## LiSr2Ge3 in Pnnm, -3% uniaxial strain along [010]
MACE-MPA-0 (machine-learned potential) results
E_strain: 5.014 meV per atom
axial stress under uniaxial loading (tensile positive): -2.155 GPa

## ordered Sn0.3Ge0.6Si0.1 in No. 160, -1% biaxial strain in the (0001) plane
MACE-MPA-0 (machine-learned potential) results
E_strain: 1.863 meV per atom
average in-plane stress (tensile positive): -1.153 GPa

## ZrNb3C4 in No. 166, +3% biaxial strain in the (0001) plane, other dimensions held
PET-OMAD-S (machine-learned potential) results
E_strain: 35.96 meV per atom
average in-plane stress (tensile positive): 15.94 GPa

## ordered Ge0.5Si0.5S2 in No. 82, +3.6% uniaxial strain along [110], other dimensions held
MACE-MPA-0+D3(BJ) (machine-learned potential) results
E_strain: 3.599 meV per atom
axial stress under uniaxial loading (tensile positive): 1.335 GPa

## MoReS2Te2 in No. 44, -1% biaxial strain in the (010) plane
PET-MAD-S 1.6 (machine-learned potential) results
E_strain: 1.613 meV per atom
average in-plane stress (tensile positive): -1.211 GPa

## ordered Pt2Ge0.25Si0.75 in No. 10, +1% biaxial strain in the (001) plane, other dimensions held
PET-OMAD-S (machine-learned potential) results
E_strain: 4.498 meV per atom
average in-plane stress (tensile positive): 4.504 GPa

## Dy2O2Te in No. 139, +0.75% biaxial strain in the (001) plane
CHGNet 0.3.0 (machine-learned potential) results
E_strain: 1.160 meV per atom
average in-plane stress (tensile positive): 1.247 GPa

## SiSn in Cm, +1% biaxial strain in the (100) plane
PET-OMAD-S (machine-learned potential) results
E_strain: 1.917 meV per atom
average in-plane stress (tensile positive): 1.114 GPa

## ordered PbS0.4Se0.6 in No. 166, +0.5% uniaxial strain along [11-20]
PET-OMat-S (machine-learned potential) results
E_strain: 0.089 meV per atom
axial stress under uniaxial loading (tensile positive): 0.215 GPa

## BaSrTi2O6 in No. 44, +0.75% biaxial strain in the (001) plane
MACE-MPA-0 (machine-learned potential) results
E_strain: 1.446 meV per atom
average in-plane stress (tensile positive): 2.355 GPa

## Pb6Sn2Se3Te5 in No. 38, +1% biaxial strain in the (001) plane
GFN1-xTB (tight binding) results
E_strain: 5.010 meV per atom
average in-plane stress (tensile positive): 2.866 GPa

## SiC4 in R3m, +1% biaxial strain in the (0001) plane
GFN1-xTB (tight binding) results
E_strain: 3.399 meV per atom
average in-plane stress (tensile positive): 7.025 GPa

## ordered Sc0.5In0.5N in No. 123, -0.5% uniaxial strain along [001]
PBEsol results
E_strain: 0.229 meV per atom
axial stress under uniaxial loading (tensile positive): -1.204 GPa

## Ni8CO in No. 123, +3% uniaxial strain along [001]
PET-OMat-S (machine-learned potential) results
E_strain: 4.498 meV per atom
axial stress under uniaxial loading (tensile positive): 4.244 GPa

## TaMoCuAl5 in No. 123, -2% biaxial strain in the (001) plane
SevenNet-0 (machine-learned potential) results
E_strain: 8.050 meV per atom
average in-plane stress (tensile positive): -4.454 GPa

## MnVO4 in No. 63, -1.5% uniaxial strain along [100]
MACE-MPA-0 (machine-learned potential) results
remark: doubtful: it relaxed to a cell whose proportions differ from the given one's by over 8%
E_strain: 1.135 meV per atom
axial stress under uniaxial loading (tensile positive): -1.861 GPa

## Ti2NbCN2 in No. 164, -1.5% biaxial strain in the (0001) plane
PBEsol results
E_strain: 7.539 meV per atom
average in-plane stress (tensile positive): -8.043 GPa

## ordered W0.25Mo0.75S2 in No. 187, -1.5% uniaxial strain along [11-20]
PET-OMAD-S+D3(BJ) (machine-learned potential) results
E_strain: 2.652 meV per atom
axial stress under uniaxial loading (tensile positive): -3.527 GPa

## GeSiN2O in No. 4, +1.5% biaxial strain in the (100) plane, other dimensions held
PET-OMAD-S (machine-learned potential) results
E_strain: 4.676 meV per atom
average in-plane stress (tensile positive): 3.720 GPa

## ideal beta-cristobalite SiO2, -2% biaxial strain in the (110) plane
non-SCC DFTB (tight binding) results
E_strain: 10.78 meV per atom
average in-plane stress (tensile positive): -5.333 GPa

## IrNiSi2 in No. 25, +2% biaxial strain in the (001) plane, other dimensions held
PET-OMAD-S (machine-learned potential) results
E_strain: 13.53 meV per atom
average in-plane stress (tensile positive): 8.291 GPa

## Cs2RbI3 in No. 139, +3% uniaxial strain along [001], other dimensions held
PBE results
E_strain: 2.830 meV per atom
axial stress under uniaxial loading (tensile positive): 0.472 GPa

## Cd2SeTe in P3m1, -1.5% biaxial strain in the (0001) plane
bond-order (force field) results
E_strain: 2.806 meV per atom
average in-plane stress (tensile positive): -1.083 GPa

## CoNiAl in No. 156, -2.25% biaxial strain in the (10-10) plane, other dimensions held
MACE-MPA-0 (machine-learned potential) results
E_strain: 15.84 meV per atom
average in-plane stress (tensile positive): -10.04 GPa